First-principles data

According to DFT-r2SCAN, Be1 Li2 Se4 Sn1 (I-4, No. 82) has a lowest q = 0 optical phonon frequency ν_opt (minus sign if imaginary) of 77.46 cm⁻¹, a direction-averaged optical dielectric constant of 5.522, a directionally averaged long-wavelength refractive index of 2.350 and a Δn (ne − no) of 0.106.